As in place of one Si atom 1.9 Å below the Si-terminated PtSi(011) surface, axes b < a < c; rev-vdW-DF2 (remark: metastable, as the impurity lies lower away from the site); height of As above the clean surface's top atoms -1.85 Å; displacement of As from the lattice site 0.06 Å; distance from As to the nearest Pt 2.51 Å; distance from As to the nearest Si 2.86 Å; Bader charge of As 0.25 e; largest displacement of a host atom 0.15 Å
substitutional As on one Si site 1.4 Å below the Si-terminated NiSi2(111) surface; rev-vdW-DF2; height of As above the clean surface's top atoms -1.41 Å; displacement of As from the lattice site 0.03 Å; distance from As to the nearest Ni 2.38 Å; distance from As to the nearest Si 2.72 Å; Bader charge of As -0.14 e; largest displacement of a host atom 0.10 Å
As_Ir in Ir(111) (site depth 4.4 Å); rev-vdW-DF2; height of As above the clean surface's top atoms -4.40 Å; displacement of As from the lattice site 0.00 Å; distance from As to the nearest Ir 2.74 Å; Bader charge of As 0.38 e; largest displacement of a host atom 0.05 Å
As-substituted IrAl(110) (one Al replaced in the terminating Al/Ir plane); rev-vdW-DF2; height of As above the clean surface's top atoms 0.49 Å; displacement of As from the lattice site 0.49 Å; distance from As to the nearest Ir 2.62 Å; distance from As to the nearest Al 3.15 Å; Bader charge of As 0.13 e; largest displacement of a host atom 0.11 Å
Si-terminated C54-TiSi2(111) with one Ti atom 1.0 Å below the surface replaced by As, lattice parameters a < b < c, As moves off the lattice site on relaxation; rev-vdW-DF2 (remark: the clean surface is partly reconstructed); height of As above the clean surface's top atoms 0.88 Å; displacement of As from the lattice site 1.92 Å; distance from As to the nearest Si 2.40 Å; Bader charge of As -0.46 e; largest displacement of a host atom 0.51 Å